At the HSE06 level, the Al_{Ga}–V_{Zn} pair in InGaZnO₄ (indium gallium zinc oxide) [P2/m, #10] (Ga and Zn ordered in rows, charge -1, spin 1/2, about C1 symmetry, nucleus: Ga with 5 O at 1.87 to 2.15 Å, 1.9 Å from the atom with the most spin) (remark: this charge is never the stable one; the isotropic part lacks core polarization) shows a smallest-magnitude principal value of the ⁶⁹Ga hyperfine tensor of -94.7 MHz, a ⁶⁹Ga A-tensor eigenvalue of intermediate magnitude of -96.6 MHz and a principal value of A(⁶⁹Ga) with the greatest magnitude of -98.9 MHz.
According to HSE06, a Nᵢ center in β-Ga₂O₃ [C2/m, #12] (charge 0, spin 1/2, about C1 symmetry, nucleus: Ga with 1 N at 1.94 Å and 5 O at 1.95 to 2.15 Å, 1.94 Å from the atom with the most spin) (remark: the isotropic part lacks core polarization) has a smallest-magnitude principal value of the ⁶⁹Ga hyperfine tensor of -106 MHz, a ⁶⁹Ga A-tensor eigenvalue of intermediate magnitude of -111 MHz and a principal value of A(⁶⁹Ga) with the greatest magnitude of -114 MHz.
At the HSE06 level, an O_{P} center in GaP (gallium phosphide) (charge 0, spin 1/2, about C3v symmetry, nucleus: Ga with 4 P at 2.36 Å, 3.87 Å from the atom with the most spin, mean of 3 alike) (remark: the isotropic part lacks core polarization) shows a smallest-magnitude principal value of the ⁶⁹Ga hyperfine tensor of 107 MHz, a ⁶⁹Ga A-tensor eigenvalue of intermediate magnitude of 109 MHz and a principal value of A(⁶⁹Ga) with the greatest magnitude of 124 MHz.
At the HSE06 level, the Si_{Ga}–V_{Ga} pair in GaN (gallium nitride) (charge 0, spin 1, about C1 symmetry, nucleus: Ga with 4 N at 1.91 to 1.99 Å, 5.15 Å from the atom with the most spin) (remark: the ground state is unsure; the isotropic part lacks core polarization) shows a smallest-magnitude principal value of the ⁶⁹Ga hyperfine tensor of -53.9 MHz, a ⁶⁹Ga A-tensor eigenvalue of intermediate magnitude of -55.3 MHz and a principal value of A(⁶⁹Ga) with the greatest magnitude of -55.8 MHz.
According to HSE06, the V_{As}–V_{Ga} pair in GaAs (gallium arsenide) (charge -1, spin 1/2, about Cs symmetry, nucleus: Ga with 3 As at 2.40 to 2.41 Å, 4.24 Å from the atom with the most spin, mean of 2 alike) (remark: this charge is never the stable one; the isotropic part lacks core polarization) has a smallest-magnitude principal value of the ⁶⁹Ga hyperfine tensor of 7.51 MHz, a ⁶⁹Ga A-tensor eigenvalue of intermediate magnitude of 7.86 MHz and a principal value of A(⁶⁹Ga) with the greatest magnitude of 46.6 MHz.